Computed values

ωB97X-D3(BJ) predicts that gaseous RuEt(CO)⁻ (singlet, anion of: carbonyl(ethyl)ruthenium) (remark: a ground state's spin is unsure) has a zero-point vibrational energy (ZPVE) of 1.940 eV.
LC-ωPBE-D3(BJ)/SMD//B3LYP-D4 predicts that the aqueous cleavage of the Si-O bond of Si(CH3)3-OSi(OH)3 (a cluster model of a silylated oxide or low-k film) by HF with H3PO4 (direct reaction with 1 M pre-associated etchant without forming an adduct, 3 extra explicit solvent waters) (remark: this method missed its lab check) has a ΔG of the reactant complex vs. separated reactants (25 °C) of 14.2 kJ/mol, a ΔG(25 °C) for separated reactants → TS (Si–O cleavage with Si–F formation and 2 H transfers) of 92.7 kJ/mol and a G_rel of the product complex (25 °C, reference: infinitely separated reactants) of 13.1 kJ/mol.
DFT-r2SCAN predicts that an O atom (bonded to 2 In, 1 Ga and 1 Zn; 2.71 Å from the defect) at an O vacancy holding one H (charge +1; as H on metal; the missing O was bonded to 1 In and 2 Zn; nearest metals Zn at 2.0 Å, In at 2.1 Å, Zn at 2.3 Å, Ga at 2.8 Å and Ga at 3.0 Å) in non-crystalline InGaZnO4 (remark: such values missed their lab check; a learned potential made the glass) has a C_Q (e²qQ/h) of ¹⁷O of 2.47 MHz and an asymmetry parameter of the nuclear quadrupole interaction of 0.69.
r2SCAN-D4//ωB97X-D3(BJ) predicts that the gas-phase ion-pair formation e⁻ + GeCl2(NEt2) → GeCl2⁻ + NEt2⁺ (rearranged) + e⁻ (remark: not checked against measurements) has an Eth (thermochemical, 0 K) of 4.96 eV.
DFT (LDA) gives magnesium- and titanium-codoped wurtzite AlN, with 8.33% and 8.33% of cation sites occupied, respectively ((0001)-oriented film at -2% biaxial strain, single Al40Mg4Ti4N48 special quasirandom structure, monodomain) (remark: not checked against measurements) an e33 of 1.54 C/m², an e31 of -0.77 C/m², an e15 of -0.45 C/m² and a piezoelectric stress constant e31,f of a clamped thin film of -1.31 C/m².
RPBE//rev-vdW-DF2 predicts that the reaction MoO2(NH)Cl2* → MoO2Cl2* + NH* on Mo/N-terminated β-Mo2N(001) (remark: this method puts whole depositions too far uphill) has a ΔrE for separately adsorbed species of -1.13 eV.
harmonic transition-state theory on rev-vdW-DF2 predicts that the reaction CH3CNCH3* → CH3NCCH2* + H* on Ru/Si-terminated CsCl-type RuSi(110) (remark: this method missed its lab check on barriers) has a log10(kf/s⁻¹) at 200 °C of 2.6, a log10(kf/s⁻¹) at 300 °C of 4.0, a log10(kf/s⁻¹) at 400 °C of 5.1 and a log10(k_rev/s⁻¹) at 300 °C, per site at unit coverages of 9.0.
HSE06-D3//r2SCAN+rVV10 predicts that TiI4 adsorbed on hydroxylated monoclinic HfO2(-111), with 2.3 terminal OH and 2.3 bridging OH per nm² (coverage 0.76 per nm², intact) (remark: not checked against measurements; a bond of the surface opens) has an adsorption energy, negative when adsorption is favourable of -3.23 eV.